HSE06 ΔSCF on r2SCAN+rVV10 geometries predicts that a surface Hf atom (bonded to 6 O, and to Xe of the adsorbate; 1.2 Å below the adsorbate-free surface's top heavy atom) beside reacted XeF2 (split into Xe (on Hf) and 2 × F (on Hf)) on bare monoclinic HfO2(-111) (coverage 0.76 per nm²) (remark: its lab check passed, but had no case like this; other products may be lower; less sure for a transition metal in a compound) has a Hf 4f7/2 CLS relative to the substrate component of 0.23 eV.

r2SCAN ΔSCF on r2SCAN+rVV10 geometries gives a Hf atom (bonded to 4 O) of gaseous tetraethoxohafnium (Hf(OEt)4) (isolated molecule) (remark: its lab check passed, but lacked some of these elements; less sure for a transition metal in a compound) a shift in Hf 4f7/2 core ionisation energy relative to hafnium attached to 4 Cl in HfCl4 gas of -2.92 eV, an initial-state term of ΔE_B(Hf 4f7/2) relative to Hf attached to 4 Cl in HfCl4 gas of -3.06 eV and a final-state contribution to the Hf 4f7/2 core-level shift relative to Hf bonded to 4 Cl in gas-phase HfCl4 of 0.14 eV.

PBEsol ΔSCF on r2SCAN+rVV10 geometries predicts that a Hf atom (in HfI3; bonded to 3 I, and to 2 O of the surface) of the adsorbed product of the step O-H* + HfI4 → O-HfI3* + HI on α-cristobalite SiO2(101) surface with 4.9 single silanol groups per nm² (coverage 0.61 per nm²) (remark: not checked against measurements; the product may have lower forms; less sure for a transition metal in a compound) has a shift in Hf 4f7/2 core ionisation energy relative to hafnium attached to 4 I in HfI4 gas of -0.49 eV.

PBEsol ΔSCF on r2SCAN+rVV10 geometries predicts that a Hf atom (bonded to 4 I) of gaseous hafnium tetraiodide (HfI4) (isolated molecule) (remark: its lab check passed, but lacked some of these elements; less sure for a transition metal in a compound) has a shift in Hf 4f7/2 core ionisation energy relative to hafnium attached to 4 Cl in HfCl4 gas of -0.93 eV.

PBEsol ΔSCF on r2SCAN+rVV10 geometries gives a Hf atom (in C6H18HfN3; bonded to 3 N, and to 2 N of the surface) of the adsorbed product of the step N-H* + HfCp(NMe2)3 → N-Hf(NMe2)3* + CpH on β-Si3N4(0001) surface with 6.0 NH2 and 6.0 NH groups per nm² (coverage 0.67 per nm²) (remark: not checked against measurements; the product may have lower forms; less sure for a transition metal in a compound) a Hf 4f7/2 core-level shift relative to Hf bonded to 3 N and 5 C in gas-phase HfCp(NMe2)3 of -1.32 eV.

r2SCAN ΔSCF on r2SCAN+rVV10 geometries gives a Hf atom (in C6H18HfN3; bonded to 3 N, and to 2 O of the surface) of the adsorbed product of the step O-H* + Hf(NMe2)4 → O-Hf(NMe2)3* + HNMe2 on AlN(10-10) with 1 ML of OH on Al and 1 ML of H on N (1 ML = one per top-layer atom of that element) (coverage 1.08 per nm²) (remark: not checked against measurements; the surface is metastable, as it has a lower form; the product may have lower forms; less sure for a transition metal in a compound) a Hf 4f7/2 CLS (reference: Hf bonded to 4 N in gas-phase TDMAHf) of -0.48 eV, an initial-state part of the Hf 4f7/2 shift (relative to Hf bonded to 4 N in gaseous Hf(NMe2)4) of 0.21 eV and a final-state (screening) part of the Hf 4f7/2 shift (relative to Hf bonded to 4 N in gaseous Hf(NMe2)4) of -0.69 eV.

RPBE ΔSCF on r2SCAN+rVV10 geometries gives a Hf atom (bonded to 3 N and 5 C) of intact adsorbed HfCp(NMe2)3 on adsorbate-free Cu(111) (coverage 0.67 per nm²) (remark: not checked against measurements; less sure for a transition metal in a compound) a core-level Hf 4f7/2 binding-energy shift (relative to Hf bonded to 3 N and 5 C in gaseous HfCp(NMe2)3, after adding the adsorbate-free surface's work function) of 0.43 eV.

r2SCAN ΔSCF on r2SCAN+rVV10 geometries gives a Hf atom (in C9H24HfN3; bonded to 3 N, and to 2 N of the surface) of the adsorbed product of the step N-H* + Hf(NEtMe)4 → N-Hf(NEtMe)3* + HNEtMe on NH2/H-terminated Si(100)-(2×1) (one of each per dimer, all NH2 on the same side of the dimer row) (coverage 0.85 per nm²) (remark: not checked against measurements; the product may have lower forms; less sure, as electrons probably drifted into a level that the hole pulls down; less sure for a transition metal in a compound) a Hf 4f7/2 BE shift (ref. Hf bound to 4 N in gaseous TEMAH) of -0.85 eV and a final-state (screening) part of the Hf 4f7/2 shift (relative to Hf bonded to 4 N in gaseous Hf(NEtMe)4) of -1.11 eV.

r2SCAN ΔSCF on r2SCAN+rVV10 geometries predicts that a Hf atom (in C7H12HfNO; bonded to O, N and 5 C, and to 2 O of the surface) of the adsorbed product of the step O-Hf(C5H5)(NMe2)2* + H2O → O-Hf(C5H5)(NMe2)(OH)* + HNMe2 (earlier: HfCp(NMe2)3 binds at O-H and loses NMe2 as HNMe2) on hydroxylated monoclinic ZrO2(-111), with 4.5 bridging OH per nm² (coverage 0.75 per nm²) (remark: not checked against measurements; the product may have lower forms; less sure for a transition metal in a compound) has a Hf 4f7/2 core-level shift relative to Hf bonded to 3 N and 5 C in gas-phase HfCp(NMe2)3 of 0.36 eV, an initial-state part of the Hf 4f7/2 shift (relative to Hf bonded to 3 N and 5 C in gaseous HfCp(NMe2)3) of 1.18 eV and a final-state (screening) part of the Hf 4f7/2 shift (relative to Hf bonded to 3 N and 5 C in gaseous HfCp(NMe2)3) of -0.82 eV.

RPBE ΔSCF on r2SCAN+rVV10 geometries gives a Hf atom (bonded to 4 F, and to Ru of the surface) of intact adsorbed HfF4 on adsorbate-free Ru(0001) (coverage 0.99 per nm²) (remark: not checked against measurements; less sure for a transition metal in a compound) a shift in Hf 4f7/2 core ionisation energy (binding energy plus adsorbate-free surface work function) relative to hafnium attached to 4 F in HfF4 gas of -4.27 eV.